Calculated properties

At the r2SCAN meta-GGA level, Sc3IrCu2Al3 (P-62m) shows a shear modulus of 41.9 GPa, a Young's modulus (Y) of 112 GPa, a Poisson coefficient of 0.34, a calculated density of 5.82 g/cm^3, an incompressibility K of 113 GPa and a universal anisotropy of 0.79.

At the r2SCAN+rVV10 level, Sr3SeS2 (P-3m1) shows a shear modulus of 34.2 GPa, a Young's modulus (Y) of 84.1 GPa, a Poisson coefficient of 0.23, a calculated density of 3.98 g/cm^3, an incompressibility K of 51.7 GPa and a universal anisotropy of 0.60.

According to r2SCAN meta-GGA, Mg2PtO4 (Imma) has a shear modulus of 62.9 GPa, a Young's modulus (Y) of 166 GPa, a Poisson coefficient of 0.32, a calculated density of 6.60 g/cm^3, an incompressibility K of 154 GPa and a universal anisotropy of 0.58.

According to r2SCAN meta-GGA, Y2RuSnC (P4/mmm) has a shear modulus of 51.8 GPa, a Young's modulus (Y) of 135 GPa, a Poisson coefficient of 0.30, a calculated density of 6.88 g/cm^3, an incompressibility K of 109 GPa and a universal anisotropy of 1.7.

According to r2SCAN meta-GGA, rhombohedral KPtO3 (R-3) has a shear modulus of 30.8 GPa, a Young's modulus (Y) of 81.8 GPa, a Poisson coefficient of 0.33, a calculated density of 6.31 g/cm^3, an incompressibility K of 75.5 GPa and a universal anisotropy of 0.92.

At the r2SCAN+rVV10 level, orthorhombic K2MnSe2 (Ibam) shows a shear modulus of 10.6 GPa, a Young's modulus (Y) of 28.0 GPa, a Poisson coefficient of 0.32, a calculated density of 3.29 g/cm^3, an incompressibility K of 26.1 GPa and a universal anisotropy of 0.98.

According to r2SCAN meta-GGA, orthorhombic Ba3Nb16O23 (Cmmm) has a shear modulus of 107 GPa, a Young's modulus (Y) of 272 GPa, a Poisson coefficient of 0.27, a calculated density of 6.90 g/cm^3, an incompressibility K of 193 GPa and a universal anisotropy of 0.41.

At the r2SCAN meta-GGA level, hexagonal La2Mg6Sn3 (P-62m) shows a shear modulus of 34.3 GPa, a Young's modulus (Y) of 83.5 GPa, a Poisson coefficient of 0.22, a calculated density of 4.45 g/cm^3, an incompressibility K of 49.3 GPa and a universal anisotropy of 0.05.

According to r2SCAN meta-GGA, cubic Y4MgPd (F-43m) has a shear modulus of 21.0 GPa, a Young's modulus (Y) of 55.4 GPa, a Poisson coefficient of 0.32, a calculated density of 4.82 g/cm^3, an incompressibility K of 51.0 GPa and a universal anisotropy of 0.02.

At the r2SCAN meta-GGA level, tetragonal PdCu2Au (I4/mmm) shows a shear modulus of 51.0 GPa, a Young's modulus (Y) of 139 GPa, a Poisson coefficient of 0.36, a calculated density of 12.9 g/cm^3, an incompressibility K of 167 GPa and a universal anisotropy of 2.5.

At the r2SCAN meta-GGA level, tetragonal Mn3FePt12 (P4/mmm) shows a shear modulus of 93.0 GPa, a Young's modulus (Y) of 246 GPa, a Poisson coefficient of 0.32, a calculated density of 17.9 g/cm^3, an incompressibility K of 233 GPa and a universal anisotropy of 0.41.

At the r2SCAN meta-GGA level, hexagonal LaRh6Si4 (P-6m2) shows a shear modulus of 95.8 GPa, a Young's modulus (Y) of 250 GPa, a Poisson coefficient of 0.30, a calculated density of 8.89 g/cm^3, an incompressibility K of 210 GPa and a universal anisotropy of 0.14.

At the r2SCAN meta-GGA level, rhombohedral YRh2Ga (R-3m) shows a shear modulus of 62.0 GPa, a Young's modulus (Y) of 164 GPa, a Poisson coefficient of 0.32, a calculated density of 8.80 g/cm^3, an incompressibility K of 154 GPa and a universal anisotropy of 0.45.

According to r2SCAN meta-GGA, tetragonal BaNbRuAs2 (I-4m2) has a shear modulus of 25.1 GPa, a Young's modulus (Y) of 68.4 GPa, a Poisson coefficient of 0.36, a calculated density of 7.09 g/cm^3, an incompressibility K of 82.7 GPa and a universal anisotropy of 0.14.

According to r2SCAN meta-GGA, orthorhombic Ca3VN3 (Cmcm) has a shear modulus of 54.7 GPa, a Young's modulus (Y) of 138 GPa, a Poisson coefficient of 0.26, a calculated density of 3.20 g/cm^3, an incompressibility K of 94.4 GPa and a universal anisotropy of 0.05.

According to r2SCAN meta-GGA, Nb2In5 (P4/mbm) has a shear modulus of 61.9 GPa, a Young's modulus (Y) of 154 GPa, a Poisson coefficient of 0.24, a calculated density of 8.33 g/cm^3, an incompressibility K of 99.3 GPa and a universal anisotropy of 0.13.

At the r2SCAN meta-GGA level, orthorhombic V2O5 (Pbam) shows a shear modulus of 26.9 GPa, a Young's modulus (Y) of 64.7 GPa, a Poisson coefficient of 0.20, a calculated density of 3.16 g/cm^3, an incompressibility K of 26.8 GPa and a universal anisotropy of 6.1. In experiments on V2O5 (Pmmn), the bulk modulus is 50 GPa. In experiments on V2O5 (orthorhombic, Pmmn), the density is 3.35 g/cm³ (theoretical density).

According to r2SCAN meta-GGA, orthorhombic ScMnCo (Imma) has a shear modulus of 55.8 GPa, a Young's modulus (Y) of 142 GPa, a Poisson coefficient of 0.28, a calculated density of 5.85 g/cm^3, an incompressibility K of 105 GPa and a universal anisotropy of 0.63.

According to r2SCAN meta-GGA, monoclinic TiIr2 (C2/m) has a shear modulus of 158 GPa, a Young's modulus (Y) of 400 GPa, a Poisson coefficient of 0.27, a calculated density of 16.5 g/cm^3, an incompressibility K of 287 GPa and a universal anisotropy of 0.43.

According to r2SCAN meta-GGA, hexagonal K3Ir2H9 (P6_3/mmc) has a shear modulus of 11.2 GPa, a Young's modulus (Y) of 28.5 GPa, a Poisson coefficient of 0.28, a calculated density of 4.19 g/cm^3, an incompressibility K of 21.4 GPa and a universal anisotropy of 0.43.

According to r2SCAN meta-GGA, monoclinic Cu2Au4Zn3 (C2/m) has a shear modulus of 27.1 GPa, a Young's modulus (Y) of 76.3 GPa, a Poisson coefficient of 0.41, a calculated density of 13.7 g/cm^3, an incompressibility K of 138 GPa and a universal anisotropy of 1.4.

According to r2SCAN meta-GGA, orthorhombic La4Pd3Ag (Pmm2) has a shear modulus of 15.0 GPa, a Young's modulus (Y) of 41.8 GPa, a Poisson coefficient of 0.39, a calculated density of 7.72 g/cm^3, an incompressibility K of 64.5 GPa and a universal anisotropy of 0.58.

At the r2SCAN meta-GGA level, Hf3Pd12Al (P4/mmm) shows a shear modulus of 88.4 GPa, a Young's modulus (Y) of 230 GPa, a Poisson coefficient of 0.30, a calculated density of 12.3 g/cm^3, an incompressibility K of 191 GPa and a universal anisotropy of 0.34.

At the r2SCAN meta-GGA level, tetragonal YZnIn2 (P4/mmm) shows a shear modulus of 46.0 GPa, a Young's modulus (Y) of 112 GPa, a Poisson coefficient of 0.22, a calculated density of 7.13 g/cm^3, an incompressibility K of 66.9 GPa and a universal anisotropy of 0.05.

At the r2SCAN+U level, Y2MgVO6 (C2/m) shows a shear modulus of 76.5 GPa, a Young's modulus (Y) of 198 GPa, a Poisson coefficient of 0.29, a calculated density of 5.19 g/cm^3, an incompressibility K of 155 GPa and a universal anisotropy of 0.51.

According to r2SCAN meta-GGA, cubic MgPtGe (F-43m) has a shear modulus of 30.8 GPa, a Young's modulus (Y) of 84.4 GPa, a Poisson coefficient of 0.37, a calculated density of 8.81 g/cm^3, an incompressibility K of 110 GPa and a universal anisotropy of 0.05.

According to r2SCAN meta-GGA, antiperovskite Ni3CuN has a shear modulus of 80.8 GPa, a Young's modulus (Y) of 216 GPa, a Poisson coefficient of 0.34, a calculated density of 8.30 g/cm^3, an incompressibility K of 219 GPa and a universal anisotropy of 0.60.

At the r2SCAN meta-GGA level, hexagonal Zr2RuAl3 (P6_3/mmc) shows a shear modulus of 93.0 GPa, a Young's modulus (Y) of 230 GPa, a Poisson coefficient of 0.24, a calculated density of 5.90 g/cm^3, an incompressibility K of 145 GPa and a universal anisotropy of 0.10.

At the r2SCAN meta-GGA level, tetragonal Nb2VAu2 (I4/mmm) shows a shear modulus of 41.2 GPa, a Young's modulus (Y) of 115 GPa, a Poisson coefficient of 0.40, a calculated density of 12.5 g/cm^3, an incompressibility K of 189 GPa and a universal anisotropy of 0.95.

At the r2SCAN+rVV10 level, tetragonal Sn4S5 (I4/m) shows a shear modulus of 22.4 GPa, a Young's modulus (Y) of 59.0 GPa, a Poisson coefficient of 0.32, a calculated density of 4.87 g/cm^3, an incompressibility K of 54.2 GPa and a universal anisotropy of 1.6.

At the r2SCAN meta-GGA level, orthorhombic ZrRuRhZn (Pmmm) shows a shear modulus of 77.5 GPa, a Young's modulus (Y) of 205 GPa, a Poisson coefficient of 0.32, a calculated density of 9.85 g/cm^3, an incompressibility K of 192 GPa and a universal anisotropy of 0.33.

At the r2SCAN meta-GGA level, tetragonal CaIrSiN (P4/nmm) shows a shear modulus of 69.6 GPa, a Young's modulus (Y) of 179 GPa, a Poisson coefficient of 0.29, a calculated density of 7.18 g/cm^3, an incompressibility K of 140 GPa and a universal anisotropy of 0.39.